formula; system; functional; remark; result
bond scission of adsorbed CH2C(C)CH2 that gives CH2CC* and CH2* on the Al-terminated (110) surface of Al3Ta; -; harmonic transition-state theory on rev-vdW-DF2; this method missed its lab check on barriers; "log10 of the rate constant of the forward reaction in s⁻¹ at 200 °C -1.4; log10 of the rate constant of the forward reaction in s⁻¹ at 300 °C 1.2; log10 of the rate constant of the forward reaction in s⁻¹ at 400 °C 3.0; log₁₀(k_−1/s⁻¹), reverse step, per site with θ = 1 for each reacting adsorbate, T = 300 °C 4.7"
surface reaction CCHCHCHC* + O* ⟶ CCHCHCC* + OH* on the Rh(211) slab; -; harmonic transition-state theory on r2SCAN+rVV10//rev-vdW-DF2; "the same calculation in rev-vdW-DF2 missed its lab check on barriers; the slab's lower magnetic state isn't used"; "log10 of the forward rate coefficient in s⁻¹ per surface site at 200 °C, for unit coverages of the reactants -2.3; log10 of the forward rate coefficient in s⁻¹ per surface site at 300 °C, for unit coverages of the reactants 0.4; log10 of the forward rate coefficient in s⁻¹ per surface site at 400 °C, for unit coverages of the reactants 2.2; log₁₀(k_−1/s⁻¹), reverse step, per site with θ = 1 for each reacting adsorbate, T = 300 °C 1.2"
reaction TiI4* + Si* → TiI3* + SiI* on Si-terminated C49-TiSi2(021) (axes a < c < b); -; harmonic transition-state theory on RPBE//rev-vdW-DF2; the surface itself rearranges; "log10 of the forward rate coefficient in s⁻¹ per surface site at 200 °C, for unit coverages of the reactants 11.0; log10 of the forward rate coefficient in s⁻¹ per surface site at 300 °C, for unit coverages of the reactants 11.2; log10 of the forward rate coefficient in s⁻¹ per surface site at 400 °C, for unit coverages of the reactants 11.4; log₁₀(k_−1/s⁻¹), reverse step, per site with θ = 1 for each reacting adsorbate, T = 300 °C 6.2"
decomposition of surface-bound CH3C(C)CHCCH3 to surface-bound CH3C(C)CHCCH2 and hydrogen adatom on Ru(0001); -; harmonic transition-state theory on optB88-vdW//rev-vdW-DF2; the same calculation in rev-vdW-DF2 missed its lab check on barriers; "log10 of the rate constant of the forward reaction in s⁻¹ at 200 °C 9.9; log10 of the rate constant of the forward reaction in s⁻¹ at 300 °C 10.5; log10 of the rate constant of the forward reaction in s⁻¹ at 400 °C 10.9; log₁₀(k_−1/s⁻¹), reverse step, per site with θ = 1 for each reacting adsorbate, T = 300 °C 7.6"
*CH2C → *CHC + *H on Al3Ti(110) (Al-terminated); -; harmonic transition-state theory on rev-vdW-DF2; this method missed its lab check on barriers; "log10 of the rate constant of the forward reaction in s⁻¹ at 200 °C 1.7; log10 of the rate constant of the forward reaction in s⁻¹ at 300 °C 3.7; log10 of the rate constant of the forward reaction in s⁻¹ at 400 °C 5.1; log₁₀(k_−1/s⁻¹), reverse step, per site with θ = 1 for each reacting adsorbate, T = 300 °C 7.1"
splitting of CH3NCCH2* into CH3N* + CH2C* on the mixed aluminum/nickel-terminated NiAl(110) surface; -; harmonic transition-state theory on optB88-vdW//rev-vdW-DF2; the same calculation in rev-vdW-DF2 missed its lab check on barriers; "log10 of the rate constant of the forward reaction in s⁻¹ at 200 °C 1.2; log10 of the rate constant of the forward reaction in s⁻¹ at 300 °C 3.3; log10 of the rate constant of the forward reaction in s⁻¹ at 400 °C 4.8; log₁₀(k_−1/s⁻¹), reverse step, per site with θ = 1 for each reacting adsorbate, T = 300 °C 1.9; log10 of the reactive sticking coefficient at 300 °C -0.1"
decomposition of surface-bound MoO2I to surface-bound MoOI and oxygen adatom on Mo(321); -; harmonic transition-state theory on rev-vdW-DF2; this method missed its lab check on barriers; "log10 of the rate constant of the forward reaction in s⁻¹ at 200 °C 11.4; log10 of the rate constant of the forward reaction in s⁻¹ at 300 °C 11.7; log10 of the rate constant of the forward reaction in s⁻¹ at 400 °C 11.9; log₁₀(k_−1/s⁻¹), reverse step, per site with θ = 1 for each reacting adsorbate, T = 300 °C 4.6"
splitting of Ti(NH2)F* into TiF* + NH2* on the mixed nitrogen/titanium-terminated TiN(100) surface; -; harmonic transition-state theory on RPBE//rev-vdW-DF2; the saddle is mainly another motion than the bond's breaking; "log10 of the rate constant of the forward reaction in s⁻¹ at 200 °C -3.7; log10 of the rate constant of the forward reaction in s⁻¹ at 300 °C -0.7; log10 of the rate constant of the forward reaction in s⁻¹ at 400 °C 1.5; log₁₀(k_−1/s⁻¹), reverse step, per site with θ = 1 for each reacting adsorbate, T = 300 °C 12.2"
SiCl2F2(ads) → SiClF2(ads) + Cl(ads) on Ni-terminated δ-Ni2Si(100) (axes b < a < c); -; harmonic transition-state theory on RPBE//rev-vdW-DF2; the reactant is unbound in this method, so this means little; "log10 of the rate constant of the forward reaction in s⁻¹ at 200 °C 8.8; log10 of the rate constant of the forward reaction in s⁻¹ at 300 °C 9.4; log10 of the rate constant of the forward reaction in s⁻¹ at 400 °C 9.9"
reaction Ti(N(CH3)2)4* → Ti(N(CH3)2)3* + N(CH3)2* on Si-terminated TiSi(210) (axes b < c < a); -; harmonic transition-state theory on r2SCAN+rVV10//rev-vdW-DF2; "the same calculation in rev-vdW-DF2 missed its lab check on barriers; the barrier may be too low, as DFT didn't follow the whole path"; "log10 of the rate constant of the forward reaction in s⁻¹ at 200 °C 11.7; log10 of the rate constant of the forward reaction in s⁻¹ at 300 °C 11.7; log10 of the rate constant of the forward reaction in s⁻¹ at 400 °C 11.7; log₁₀(k_−1/s⁻¹), reverse step, per site with θ = 1 for each reacting adsorbate, T = 300 °C 4.3; log10 of the reactive sticking coefficient at 300 °C 0.0"
reaction SiCl* + H* → HCl* + Si* on Ru/Si-terminated CsCl-type RuSi(110); -; harmonic transition-state theory on optB88-vdW//rev-vdW-DF2; the same calculation in rev-vdW-DF2 missed its lab check on barriers; "log10 of the forward rate coefficient in s⁻¹ per surface site at 200 °C, for unit coverages of the reactants -2.8; log10 of the forward rate coefficient in s⁻¹ per surface site at 300 °C, for unit coverages of the reactants 0.0; log10 of the forward rate coefficient in s⁻¹ per surface site at 400 °C, for unit coverages of the reactants 1.9; log₁₀(k_−1/s⁻¹), reverse step, per site with θ = 1 for each reacting adsorbate, T = 300 °C 11.7"
reaction between adsorbed cyclopentadienyl and an adsorbed oxygen atom on nickel (111) giving cyclo[CCHCHCHCH] and OH (both adsorbed); -; harmonic transition-state theory on r2SCAN+rVV10//rev-vdW-DF2; the same calculation in rev-vdW-DF2 missed its lab check on barriers; "log10 of the forward rate coefficient in s⁻¹ per surface site at 200 °C, for unit coverages of the reactants 0.2; log10 of the forward rate coefficient in s⁻¹ per surface site at 300 °C, for unit coverages of the reactants 2.4; log10 of the forward rate coefficient in s⁻¹ per surface site at 400 °C, for unit coverages of the reactants 4.0; log₁₀(k_−1/s⁻¹), reverse step, per site with θ = 1 for each reacting adsorbate, T = 300 °C 8.3"
splitting of Rh(CH2CHCH2)3* into Rh(CH2CHCH2)2* + CH2CHCH2* on the mixed aluminum/rhodium-terminated RhAl(110) surface; -; harmonic transition-state theory on RPBE//rev-vdW-DF2; "only an estimate, as no saddle converged; the reactant is unbound in this method, so this means little"; "log10 of the rate constant of the forward reaction in s⁻¹ at 200 °C 4.4; log10 of the rate constant of the forward reaction in s⁻¹ at 300 °C 5.9; log10 of the rate constant of the forward reaction in s⁻¹ at 400 °C 7.0"
the reaction CH3NH2* → CH2NH2* + H* on Si-terminated hexagonal MoSi2(10-11); -; harmonic transition-state theory on r2SCAN+rVV10//rev-vdW-DF2; the same calculation in rev-vdW-DF2 missed its lab check on barriers; "log10 of the rate constant of the forward reaction in s⁻¹ at 200 °C -2.5; log10 of the rate constant of the forward reaction in s⁻¹ at 300 °C 0.0; log10 of the rate constant of the forward reaction in s⁻¹ at 400 °C 1.9; log10 of the reactive sticking coefficient at 300 °C -5.1"
reaction tmeda* → CH3N(CH3)CH2CHN(CH3)CH3* + H* on Ni/Si-terminated NiSi(010) (axes b < a < c); tmeda: tetramethylethylenediamine; harmonic transition-state theory on optB88-vdW//rev-vdW-DF2; the same calculation in rev-vdW-DF2 missed its lab check on barriers; "log10 of the rate constant of the forward reaction in s⁻¹ at 200 °C 4.2; log10 of the rate constant of the forward reaction in s⁻¹ at 300 °C 5.9; log10 of the rate constant of the forward reaction in s⁻¹ at 400 °C 7.2; log₁₀(k_−1/s⁻¹), reverse step, per site with θ = 1 for each reacting adsorbate, T = 300 °C -1.1; log10 of the reactive sticking coefficient at 300 °C -0.6"
cleavage of Ti(C2H5)Cl3* into TiCl3* and C2H5* on γ-TiAl(110) terminated by Al; -; harmonic transition-state theory on r2SCAN+rVV10//rev-vdW-DF2; "the same calculation in rev-vdW-DF2 missed its lab check on barriers; the slab's lower magnetic state isn't used"; "log10 of the rate constant of the forward reaction in s⁻¹ at 200 °C 6.5; log10 of the rate constant of the forward reaction in s⁻¹ at 300 °C 7.8; log10 of the rate constant of the forward reaction in s⁻¹ at 400 °C 8.7"
reaction CpH* → (Cp)* + H* on Al-terminated θ-CuAl2(001); -; harmonic transition-state theory on optB88-vdW//rev-vdW-DF2; the same calculation in rev-vdW-DF2 missed its lab check on barriers; "log10 of the rate constant of the forward reaction in s⁻¹ at 200 °C 3.9; log10 of the rate constant of the forward reaction in s⁻¹ at 300 °C 5.6; log10 of the rate constant of the forward reaction in s⁻¹ at 400 °C 6.8; log₁₀(k_−1/s⁻¹), reverse step, per site with θ = 1 for each reacting adsorbate, T = 300 °C 6.3; log10 of the reactive sticking coefficient at 300 °C 0.0"
reaction MoBr4* + Si* → MoBr3* + SiBr* on Si-terminated Mo3Si(110); -; harmonic transition-state theory on RPBE//rev-vdW-DF2; "the saddle has no imaginary mode on a rigid slab; the barrier may be too low, as DFT didn't follow the whole path"; "log10 of the forward rate coefficient in s⁻¹ per surface site at 200 °C, for unit coverages of the reactants 8.2; log10 of the forward rate coefficient in s⁻¹ per surface site at 300 °C, for unit coverages of the reactants 9.0; log10 of the forward rate coefficient in s⁻¹ per surface site at 400 °C, for unit coverages of the reactants 9.6; log₁₀(k_−1/s⁻¹), reverse step, per site with θ = 1 for each reacting adsorbate, T = 300 °C 4.1"
reaction Ni(acac)2* + H* → Ni(acac)* + Hacac* on Si-terminated NiSi2(111); Hacac: acetylacetone (enol), acac: acetylacetonate; harmonic transition-state theory on rev-vdW-DF2; "this method missed its lab check on barriers; the path may rise further; only an estimate, as no saddle converged"; "log10 of the forward rate coefficient in s⁻¹ per surface site at 200 °C, for unit coverages of the reactants 1.3; log10 of the forward rate coefficient in s⁻¹ per surface site at 300 °C, for unit coverages of the reactants 2.9; log10 of the forward rate coefficient in s⁻¹ per surface site at 400 °C, for unit coverages of the reactants 4.0; log₁₀(k_−1/s⁻¹), reverse step, per site with θ = 1 for each reacting adsorbate, T = 300 °C -7.7"
decomposition of surface-bound AlHCl2 to surface-bound AlCl2 and hydrogen adatom on Ir(111); -; harmonic transition-state theory on r2SCAN+rVV10//rev-vdW-DF2; "the same calculation in rev-vdW-DF2 missed its lab check on barriers; a bond is so stretched that an adsorbate may be little more than its pieces"; "log10 of the rate constant of the forward reaction in s⁻¹ at 200 °C 11.6; log10 of the rate constant of the forward reaction in s⁻¹ at 300 °C 11.9; log10 of the rate constant of the forward reaction in s⁻¹ at 400 °C 12.1"
decomposition of surface-bound CF3C(O)CC(CF3)O to surface-bound CF2C(O)CC(CF3)O and fluorine adatom on Cu(111); -; harmonic transition-state theory on optB88-vdW//rev-vdW-DF2; the same calculation in rev-vdW-DF2 missed its lab check on barriers; "log10 of the rate constant of the forward reaction in s⁻¹ at 200 °C 3.9; log10 of the rate constant of the forward reaction in s⁻¹ at 300 °C 5.5; log10 of the rate constant of the forward reaction in s⁻¹ at 400 °C 6.7; log₁₀(k_−1/s⁻¹), reverse step, per site with θ = 1 for each reacting adsorbate, T = 300 °C 9.6"
the reaction H2O* + O* → 2 OH* on W(110); -; harmonic transition-state theory on RPBE//rev-vdW-DF2; a lower minimum lies just before the saddle; "log10 of the forward rate coefficient in s⁻¹ per surface site at 200 °C, for unit coverages of the reactants 6.9; log10 of the forward rate coefficient in s⁻¹ per surface site at 300 °C, for unit coverages of the reactants 7.8; log10 of the forward rate coefficient in s⁻¹ per surface site at 400 °C, for unit coverages of the reactants 8.4"
CH3CH* → CH3* + CH* on Si-terminated PtSi(011) (b < a < c); -; harmonic transition-state theory on RPBE//rev-vdW-DF2; -; "log10 of the rate constant of the forward reaction in s⁻¹ at 200 °C -10.0; log10 of the rate constant of the forward reaction in s⁻¹ at 300 °C -6.0; log10 of the rate constant of the forward reaction in s⁻¹ at 400 °C -3.1"
decomposition of adsorbed Ta((CH3)3CN)(NH2) to adsorbed Ta(NH2) and (CH3)3CN on the nitrogen-terminated (10-11) surface of ε-TaN; -; harmonic transition-state theory on r2SCAN+rVV10//rev-vdW-DF2; the same calculation in rev-vdW-DF2 missed its lab check on barriers; "log10 of the rate constant of the forward reaction in s⁻¹ at 200 °C 0.9; log10 of the rate constant of the forward reaction in s⁻¹ at 300 °C 3.1; log10 of the rate constant of the forward reaction in s⁻¹ at 400 °C 4.6; log₁₀(k_−1/s⁻¹), reverse step, per site with θ = 1 for each reacting adsorbate, T = 300 °C 5.5"